Calculations on beta-magnesium molybdate (C2/m) with r2SCAN yield a bulk modulus of 94 GPa.
Calculations on MgO<sub>8</sub>Pb<sub>2</sub>Sn<sub>2</sub>Zn<sub>7</sub> (P1) with r²SCAN+rVV10 yield a bulk modulus of 76 GPa.
With r²SCAN+rVV10, we obtain for BiO<sub>6</sub>ScSn (P321) a bulk modulus of 175 GPa.
Calculations on double perovskite Ca<sub>2</sub>GaO<sub>6</sub>Ta with r2SCAN yield a bulk modulus of 185 GPa.
Calculations on Pt2Sn2GeTe2 (F-43m) with r²SCAN+rVV10 yield a bulk modulus of 71 GPa.
With r²SCAN+rVV10, we obtain for As<sub>4</sub>Ho<sub>3</sub>O<sub>16</sub>Tl (Pmmn) a bulk modulus of 147 GPa.
With r2SCAN, we obtain for Li<sub>2</sub>NaO<sub>12</sub>Si<sub>4</sub>V (P-1) a bulk modulus of 69 GPa.
Calculations on Cs<sub>2</sub>Se<sub>2</sub> (Pbam) with r²SCAN+rVV10 yield a bulk modulus of 18 GPa.
With r²SCAN+rVV10, we obtain for AlC<sub>3</sub>La<sub>3</sub> (Pmma) a bulk modulus of 66 GPa.
Calculations on O<sub>7</sub>W<sub>2</sub> (I-4) with r2SCAN yield a bulk modulus of 109 GPa.
With r2SCAN, we obtain for BaHf<sub>6</sub>N<sub>9</sub> (P-1) a bulk modulus of 113 GPa.
With r2SCAN, we obtain for N<sub>3</sub>Nb<sub>2</sub>Ta (P-6) a bulk modulus of 310 GPa.